## Heusler Co2TiSn (space group Fm-3m)
DFT (r2SCAN) results
slope of ω(P) for the highest-energy phonon: 3.0 cm-1/GPa
mode Grüneisen parameter of the highest-frequency phonon: 2.18
lowest mode gamma of vibrations at 50 cm-1 or higher: 1.86
bulk modulus B: 171 GPa